Computed values

AlGaGeO5 [P2_1/c, #14] / TASK / calculated TASK lowest direct band gap minus fundamental band gap: 0.02 eV
pyrochlore lanthanum dititanate [Fd-3m, #227] / TASK / calculated TASK lowest direct band gap minus fundamental band gap: 0.00 eV
IrLiSi2O6 [C2/c, #15] / TASK / calculated TASK lowest direct band gap minus fundamental band gap: 0.01 eV
YSc3C3 [R3c] / TASK / calculated TASK lowest direct band gap minus fundamental band gap: 0.00 eV
InCuFe2Ta2HfSb2 [Imm2, #44] / TASK / calculated TASK lowest direct band gap minus fundamental band gap: 0.35 eV
Zr2HfN4 [I-42d, #122] / TASK / calculated TASK lowest direct band gap minus fundamental band gap: 0.00 eV
Al2BeSiO6 [P2_1/c, #14] / TASK / calculated TASK lowest direct band gap minus fundamental band gap: 0.00 eV
wurtzite InN [P63mc] / TASK / calculated TASK lowest direct band gap minus fundamental band gap: 0.00 eV
AlScGeO5 [Pbam, #55] / TASK / calculated TASK lowest direct band gap minus fundamental band gap: 0.00 eV
Ba2HfO4 [I4/mmm] / TASK / calculated TASK lowest direct band gap minus fundamental band gap: 0.16 eV
ZnMgSi2O6 [R3, #146] / TASK / calculated TASK lowest direct band gap minus fundamental band gap: 0.13 eV
Be2PN3 [Cmc2_1, #36] / TASK / calculated TASK lowest direct band gap minus fundamental band gap: 0.20 eV
AlGaLi2O4 [Imma, #74] / TASK / calculated TASK lowest direct band gap minus fundamental band gap: 0.10 eV
WScBaKO6 [P4/nmm, #129] / TASK / calculated TASK lowest direct band gap minus fundamental band gap: 0.01 eV
L21 AlNbFe2 / TASK / calculated TASK lowest direct band gap minus fundamental band gap: 0.00 eV
Be5Ge2Si3N10 [P2_1, #4] / TASK / calculated TASK lowest direct band gap minus fundamental band gap: 0.00 eV